{"compound": "Hf2TaRh5", "space_group": "#55", "method": "r2SCAN meta-GGA", "unscreened free-carrier plasma energy ħω_p [eV]": 2.87, "smallest principal value of unscreened ħω_p [eV]": 2.53, "lowest-energy plasmon [eV]": 11.38, "fraction of incident sunlight absorbed by an opaque specimen [%]": 44, "visible light transmission (VLT) through a 10 nm film [%]": 21, "hyperbolic window width [eV]": 0.00}